PBE+D3(BJ) gives MgSn2O3 [P2_1/m] a lattice parameter a of 6.030 angstrom, a unit-cell edge length b of 3.996 angstrom, a c of 8.591 angstrom, a crystal density of 5.017 g/cm³, an average nearest-neighbor distance of 2.090 angstrom and a β (conventional cell) of 97.98 °. PBE+D3(BJ) gives NbWMo2Se8 [Imm2] (-0.75% (010) biaxial strain) a lattice parameter a of 3.293 angstrom, a unit-cell edge length b of 25.31 angstrom, a c of 5.702 angstrom, a crystal density of 7.691 g/cm³, an average nearest-neighbor distance of 2.534 angstrom and a minimum first-shell coordination distance d_min of Se of 2.528 angstrom. rVV10 gives MoReTe4 [P-6m2] (external pressure of 3 GPa) a lattice parameter a of 3.593 angstrom, a c of 13.46 angstrom, a crystal density of 8.746 g/cm³, an average nearest-neighbor distance of 2.735 angstrom, a minimum first-shell coordination distance d_min of Te of 2.716 angstrom and a maximum distance from Te to its first-shell neighbors of 2.755 angstrom. As measured, unstrained YAlO3 (perovskite, Pnma) has a density of 5.37 g/cm³ (single crystal). DFT-PBEsol predicts that YAlO3 [R32] (uniaxially strained by +1.2% along [1-100]) has a lattice parameter a of 5.378 angstrom, a c of 13.71 angstrom, a crystal density of 4.793 g/cm³, an average nearest-neighbor distance of 2.003 angstrom, a minimum first-shell coordination distance d_min of Al of 1.955 angstrom and a maximum distance from Al to its first-shell neighbors of 1.996 angstrom. DFT-PBE gives SnSi2O6 [C222] (external pressure of 5 GPa) a lattice parameter a of 5.193 angstrom, a unit-cell edge length b of 9.198 angstrom, a c of 5.859 angstrom, a crystal density of 3.215 g/cm³, an average nearest-neighbor distance of 1.647 angstrom and a minimum first-shell coordination distance d_min of Sn of 1.933 angstrom. DFT-PBEsol predicts that Pt2GeSi [Pmn2_1] has a lattice parameter a of 3.626 angstrom, a unit-cell edge length b of 5.708 angstrom, a c of 6.002 angstrom, a crystal density of 13.12 g/cm³ and an average nearest-neighbor distance of 2.459 angstrom. In the lab, BeF2 (P3121) shows a = 4.733, c = 5.179 Å (α-quartz type). In the lab, BeF2 (amorphous) shows a density of 1.986 g/cm³ (298 K). DFT-PBE gives quartz-type BeF2 [P3_121] a lattice parameter a of 4.843 angstrom, a c of 5.300 angstrom, a crystal density of 2.175 g/cm³ and an average nearest-neighbor distance of 1.574 angstrom. Experiment gives MnNi3 (Pm-3m) a = 3.58 Å (cP4). DFT-PBEsol predicts that L12 MnNi3 has a lattice parameter a of 3.505 angstrom, a crystal density of 8.911 g/cm³ and an average nearest-neighbor distance of 2.478 angstrom. DFT-r2SCAN predicts that HfNbCN [R3m] (uniaxially strained by +3% along [1-100]) has a lattice parameter a of 3.250 angstrom, a c of 15.57 angstrom, a crystal density of 10.59 g/cm³, an average nearest-neighbor distance of 2.242 angstrom, a minimum first-shell coordination distance d_min of N of 2.268 angstrom and a maximum distance from N to its first-shell neighbors of 2.330 angstrom. rev-vdW-DF2 gives GeSi6C7 [R3m] (external pressure of 3 GPa) a lattice parameter a of 2.822 angstrom, a c of 66.11 angstrom, a crystal density of 3.554 g/cm³, an average nearest-neighbor distance of 1.779 angstrom, a minimum first-shell coordination distance d_min of Si of 1.784 angstrom and a maximum distance from Si to its first-shell neighbors of 2.373 angstrom. DFT-PBEsol gives RuCoSi4 [R-3m] a lattice parameter a of 3.741 angstrom, a c of 20.22 angstrom, a crystal density of 5.536 g/cm³ and an average nearest-neighbor distance of 2.303 angstrom. DFT-PBE gives Ti2CoP2 [P6_3/mmc] a lattice parameter a of 3.764 angstrom and a c of 11.17 angstrom. DFT-r2SCAN predicts that HfMoN2 [P-3m1] (+1.5% uniaxial strain along [1-100]) has a lattice parameter a of 2.988 angstrom, a c of 5.737 angstrom, a crystal density of 11.43 g/cm³, an average nearest-neighbor distance of 2.234 angstrom, a minimum first-shell coordination distance d_min of N of 2.231 angstrom and a maximum distance from N to its first-shell neighbors of 2.246 angstrom. DFT-r2SCAN predicts that CdZnSi2O6 [R3] (+1.5% (0001) biaxial strain) has a lattice parameter a of 4.904 angstrom, a c of 14.41 angstrom, a crystal density of 5.479 g/cm³, an average nearest-neighbor distance of 1.851 angstrom, a minimum first-shell coordination distance d_min of Si of 1.766 angstrom and a maximum distance from Si to its first-shell neighbors of 1.873 angstrom. PBE+D3(BJ) gives TiMoS2Se2 [P3m1] (uniaxially strained by +0.5% along [11-20]) a lattice parameter a of 3.288 angstrom, a c of 24.34 angstrom, a crystal density of 5.316 g/cm³, an average nearest-neighbor distance of 2.463 angstrom, a minimum first-shell coordination distance d_min of S of 2.394 angstrom and a maximum distance from S to its first-shell neighbors of 2.427 angstrom. DFT-r2SCAN predicts that TaNbN2 [Amm2] (uniaxially strained by -0.5% along [100]) has a lattice parameter a of 5.584 angstrom, a unit-cell edge length b of 2.964 angstrom, a c of 15.40 angstrom, a crystal density of 11.80 g/cm³, an average nearest-neighbor distance of 2.196 angstrom and a minimum first-shell coordination distance d_min of N of 2.186 angstrom. PBE+U predicts that LiNi2FeO4 [P-42_1m] has a lattice parameter a of 7.284 angstrom and a c of 3.391 angstrom. DFT-PBEsol gives Au3Ag3Sn2 [P-6m2] a lattice parameter a of 5.968 angstrom, a c of 4.773 angstrom, a crystal density of 12.99 g/cm³ and an average nearest-neighbor distance of 2.933 angstrom. rev-vdW-DF2 gives GeBi3SbTe7 [P3m1] a lattice parameter a of 4.367 angstrom, a c of 23.97 angstrom, a crystal density of 7.190 g/cm³ and an average nearest-neighbor distance of 3.065 angstrom. DFT-PBEsol predicts that Mg3CdF8 [Cmmm] has a lattice parameter a of 6.696 angstrom, a unit-cell edge length b of 6.779 angstrom, a c of 6.360 angstrom, a crystal density of 3.880 g/cm³, an average nearest-neighbor distance of 2.016 angstrom and a minimum first-shell coordination distance d_min of Mg of 1.977 angstrom. DFT-PBE predicts that Ti2Pt2AlP [R3m] has a lattice parameter a of 4.189 angstrom, a c of 20.64 angstrom, a crystal density of 8.638 g/cm³ and an average nearest-neighbor distance of 2.550 angstrom. DFT-r2SCAN predicts that TiRu3O8 [Immm] (+1.6% (001) biaxial strain) has a lattice parameter a of 6.105 angstrom, a unit-cell edge length b of 6.568 angstrom, a c of 6.439 angstrom, a crystal density of 6.163 g/cm³, an average nearest-neighbor distance of 1.954 angstrom and a minimum first-shell coordination distance d_min of O of 1.943 angstrom. DFT-r2SCAN gives NbMoGe2Si2 [Pm] (-1.5% (001) biaxial strain) a lattice parameter a of 6.206 angstrom, a unit-cell edge length b of 3.340 angstrom, a c of 8.777 angstrom, a crystal density of 7.125 g/cm³, an average nearest-neighbor distance of 2.539 angstrom and a minimum first-shell coordination distance d_min of Mo of 2.555 angstrom. DFT-r2SCAN predicts that SrZrSe3 [P63/mmc] (at 2 GPa) has a lattice parameter a of 6.993 angstrom, a c of 6.308 angstrom, a crystal density of 5.169 g/cm³, an average nearest-neighbor distance of 2.827 angstrom, a minimum first-shell coordination distance d_min of Zr of 2.659 angstrom and a maximum distance from Zr to its first-shell neighbors of 2.659 angstrom.